Compound	Symmetry	System	Theory	m_h* (harmonic average over directions) [m_0]
InAl7P5As3	Cm	on the lattice of InGa7P5As3	DFT-PBEsol	0.288